Sc₃SbTe [Pnma, No. 62] was studied in GGA-PBEsol, where its theoretical density equals 5.47 g/cm3, its signed distance to the hull of all other phases (positive above) equals 34 meV/atom and its DOS at the Fermi level equals 1.00 per eV per atom.